Formula, System, Theory, Remark, Result
MoO2(acac)2 adsorbed on Mo(110) precovered with 24.0 B per nm², "1.75 nm² cell, acac: acetylacetonate", RPBE//rev-vdW-DF2, the same calculation in rev-vdW-DF2 missed its lab check on clean surfaces; a ligand has nearly left the adsorbed molecule; the search may have missed a lower arrangement of the layer, adsorption energy E_ads (negative = bound) -1.21 eV
HCl adsorbed on α-quartz SiO2(0001) with 9.7 geminal silanols per nm², "coverage 0.70 per nm², intact", rev-vdW-DF2//r²SCAN+rVV10, the same calculation in r2SCAN+rVV10 missed its lab check, adsorption energy (negative if bound) -0.29 eV
"RuCpEt(CO)2 adsorbed on hydroxylated α-Al2O3(0001), with 15.3 bridging OH per nm²", molecularly adsorbed at 0.73 per nm², ωB97M-V//r²SCAN+rVV10, not checked against measurements, adsorption energy (negative if bound) -0.90 eV
SiCl4/β-Si3N4(0001) with 6.0 nm⁻² Si–H and 6.0 nm⁻² NH, molecularly adsorbed at 0.67 per nm², CCSD(T)-corrected RPA+rSE//r²SCAN+rVV10, not checked against measurements, adsorption energy (negative if bound) -0.36 eV
"dimethylaluminum chloride, Me2AlCl, on Si(111) with a single Cl atop each top-layer Si", molecularly adsorbed at 0.87 per nm², CCSD(T)-corrected RPA+rSE//r²SCAN+rVV10, "not checked against measurements; counts from the monomer, though the vapour can be largely dimers", adsorption energy (negative if bound) -0.37 eV
"AlHMe2 adsorbed on fluorinated monoclinic HfO2(-111), with 18.3 F per nm²", "coverage 0.76 per nm², intact", ωB97M-V//r²SCAN+rVV10, "not checked against measurements; counts from the monomer, though the vapour can be largely dimers; the surface is metastable, as it has a lower form; at best metastable, as a reacted form is lower in r2SCAN+rVV10; a bond of the surface opens", adsorption energy (negative if bound) -1.74 eV
"TiCl4 on a Si0.5Ge0.5(100) slab with Si-bound OH and Ge-bound H on each dimer, on alternating sides of the row", molecularly adsorbed at 0.82 per nm², r²SCAN+rVV10, not checked against measurements; one random arrangement of the alloy, adsorption energy (negative if bound) -0.89 eV
CH3CH2OH* on Cu(111), -, rev-vdW-DF2, this method missed its lab check, "adsorption energy E_ads (negative = bound) -0.48 eV; formation energy referenced to gas-phase CH4, H2O and H2 1.18 eV"
SiCl3CH2CHCH2* on Si-terminated CoSi2(111), -, optB88-vdW//rev-vdW-DF2, the same calculation in rev-vdW-DF2 missed its lab check, "adsorption energy E_ads (negative = bound) -0.71 eV; formation energy referenced to gas-phase CH4, SiH4, HCl and H2 -0.40 eV"
"AlCl3 adsorbed on hydroxylated hexagonal La2O3(0001), with 10.0 OH per nm²", "coverage 0.83 per nm², intact", RPA@PBEsol//r²SCAN+rVV10, "not checked against measurements; partly dissociated, with a bond stretched by over 18%; one of several forms of this termination; counts from the monomer, though the vapour can be largely dimers; the surface is metastable, as it has a lower form; a bond of the surface opens", adsorption energy (negative if bound) -3.65 eV
CH3 adsorbed on Rh(111) precovered with 7.9 CH3 per nm², 1.01 nm² cell, r²SCAN+rVV10//rev-vdW-DF2, "the same calculation in rev-vdW-DF2 missed its lab check on clean surfaces; the layer rearranges into a higher form than its reference, and a lower one may exist; the search may have missed a lower arrangement of the layer; the slab's lower magnetic state isn't used", adsorption energy E_ads (negative = bound) -1.06 eV; adsorption energy relative to that on the clean surface (positive = destabilized) 1.08 eV
SiH3OC(CF3)(CHC(CF3)(O)) on the (111) surface of iridium, -, optB88-vdW//rev-vdW-DF2, "the same calculation in rev-vdW-DF2 missed its lab check; some starts fell apart, so it may be short-lived", "adsorption energy E_ads (negative = bound) -0.32 eV; formation energy with gas-phase H2O, CH4, SiH4, HF and H2 molecules as reference 8.90 eV"
"trisilylamine adsorbed on hydroxylated anatase TiO2(001), with 4.7 terminal OH per nm²", "coverage 0.78 per nm², intact", rev-vdW-DF2//r²SCAN+rVV10, not checked against measurements; the real surface's reconstruction is left out, adsorption energy (negative if bound) -0.38 eV
Si3H8 adsorbate on the Si termination of hexagonal MoSi2(10-11), -, optB88-vdW//rev-vdW-DF2, the same calculation in rev-vdW-DF2 missed its lab check, adsorption energy E_ads (negative = bound) -0.62 eV; formation energy relative to SiH4(g) and H2(g) -0.43 eV
CH3CH2NHCH3* on Ru(10-15), -, rev-vdW-DF2, this method missed its lab check, "adsorption energy E_ads (negative = bound) -1.77 eV; formation energy referenced to gas-phase CH4, NH3 and H2 0.67 eV"
"AlCl3 on bare NiSi(010), Miller indices referred to the Pnma cell with b as the short axis", molecularly adsorbed at 0.89 per nm², rev-vdW-DF2, "not checked against measurements; may include a relaxation of the slab itself; the thin slab distorts; counts from the monomer, though the vapour can be largely dimers; the surface is metastable, as it has a lower form", adsorption energy (negative if bound) -1.96 eV
"SiH3(NMe2) adsorbed on Ge(100)-(2×1), with one H on each dimer atom", molecularly adsorbed at 0.78 per nm², ωB97M-V//r²SCAN+rVV10, not checked against measurements, adsorption energy (negative if bound) -0.47 eV
MoH2Cp2 adsorbed on Si-terminated Mo3Si(110), -, RPBE//rev-vdW-DF2, the same calculation in rev-vdW-DF2 missed its lab check, "adsorption energy E_ads (negative = bound) 0.24 eV; reaction energy of formation from solid molybdenum, gaseous CH4 and gaseous H2 13.36 eV"
SiH4 adsorption on clean P4_2/mnm GeO2(110), molecularly adsorbed at 0.93 per nm², r²SCAN+rVV10, "not checked against measurements; depends on the slab's thickness; at best metastable, as a reacted form is lower in r2SCAN+rVV10", adsorption energy (negative if bound) -0.52 eV